LiMn(HPO4)2 (P2_12_12) was studied in r2SCAN+SOC, where its Mn orbital magnetic moment (spin quantization axis along a) equals -0.006 μB.

The H vacancy (V_H) in Hg2P2O7·2H2O (P-1) (Wyckoff site 2i, x = 0.42, y = 0.96, z = 0.25) was studied in r2SCAN with HSE06 band edges, where its trap level E_t − E_v (-/0) equals 1.75 eV and its trap depth E_c − E_t (-/0) equals 2.02 eV.

Within r2SCAN+SOC, electrons in nevskite (BiSe) (P-3m1) (remark: The undoped crystal's own electrons and holes change the coefficient by 10 μV/K or more up to 10²⁰ per cm³ at 300 K, up to 10²⁰ at 600 K and up to 10²⁰ at 900 K, and the second set's often at heavier doping and lower temperature too. Those values hang on the overlap, and on giving electrons and holes the same relaxation time. r2SCAN can close a real gap. HSE06 gives these bands no gap) is found to have a peak τ-scaled power factor σS²/τ at 600 K of 17 ×10¹⁰ W/(m K² s) and a peak τ-scaled power factor σS²/τ at 900 K of 26 ×10¹⁰ W/(m K² s).

Within r2SCAN+rVV10 with HSE06 band edges, a Ba-on-Rb substitution (Ba_Rb) in Rb2(OH)Br (P2_1/m) (2e (0.22, 0.25, 0.96), under optimal growth conditions for forming this defect) (remark: further charges may be stable) is found to have a formation energy in the +1 charge state with the Fermi level at the valence band maximum of -2.90 eV and a formation energy in the 0 charge state with the Fermi level at the valence band maximum of 1.97 eV.

Within r2SCAN+U, Ba2FePdO6 (Fm-3m) is found to have a local magnetic moment on Pd of 0.25 μB.

Within DFT (r2SCAN), Y16Mg3Ir4Al (R3m) is found to have an electron count per formula unit in the interstitial region of 0.32.

Within r2SCAN+rVV10, orthorhombic Sr3GeO(010)/SiC(100) [F-43m] is found to have a shortest interfacial contact distance of 1.61 angstrom.

Holes in the valence band of ordered Ga1.5Al0.5O3 (R-3) was studied in HSE06+SOC, where its peak τ-scaled power factor σS²/τ at 600 K equals 44 ×10¹⁰ W/(m K² s) and its peak τ-scaled power factor σS²/τ at 900 K equals 50 ×10¹⁰ W/(m K² s).

Within DD-RSH-CAM, a vanadium antisite on the Bi site in Bi4V2O11 (P-1) (Wyckoff site 2i, x = 0.26, y = 0.09, z = 0.35) (remark: further charges may be stable) is found to have a trap level E_t − E_v (0/+) of 2.57 eV and a trap depth E_c − E_t (0/+) of 1.48 eV.

Pd2AgAu (I4/mmm) was studied in DFT (r2SCAN), where its principal EFG component V_zz at the Au site equals -4.13 ×10²¹ V/m², its quadrupole asymmetry parameter for gold equals 0.00, its magnitude of the Au quadrupole coupling constant equals 54.6 MHz and its highest zero-field quadrupole resonance frequency of the Au nuclei equals 27.3 MHz.

Ca4AgZn (P4/mmm) was studied in DFT (r2SCAN), where its density of states at the Fermi energy equals 0.58 per eV per atom.

Ce2GeNbN5 (Cmc21) was studied in DFT (r2SCAN), where its average QTAIM charge of Ce equals 1.91 e, its average QTAIM charge of Ge equals 1.99 e, its average QTAIM charge of Nb equals 2.26 e and its average QTAIM charge of N equals -1.61 e.